Computed values

1. substrate-free Hf0.5Zr0.5O2 film 8 cation layers thick, cut parallel to the (-101) plane of the monoclinic P21/c crystal, Hf and Zr in alternate planes, with 1 × (3 O replaced by 2 N) on each face per 35 Å² cell: r2SCAN+rVV10 (remark: not checked against measurements) layer-averaged cation Bader charge (cation layer 1 from the surface, mean of top and bottom) 2.50 e, layer-averaged cation Bader charge (cation layer 2 from the surface, mean of top and bottom) 2.55 e, layer-averaged cation Bader charge (cation layer 3 from the surface, mean of top and bottom) 2.63 e, layer-averaged cation Bader charge (cation layer 4 from the surface, mean of top and bottom) 2.67 e